Formula & Space group & Method & Remark & net magnetization [μB per atom] \\
\hline
Ca3NiO4 & Pm-3m & PBE & - & 0.0 \\
HfCoH6 & C2/c & r²SCAN & - & 0.1 \\
TmPtAl & Pnma & PBE & 4f moments left out & 0.0 \\
Tc3Ni & P63/mmc & r²SCAN & - & 0.0 \\
Ti2SF & P-6m2 & PBE & - & 0.0 \\
BaRh2As2 & P3221 & r²SCAN & - & 0.0 \\
Tl4Ba3O5 & R-3m & r2SCAN+rVV10 & - & 0.0 \\
KBr3 & Pnma & PBE & - & 0.0 \\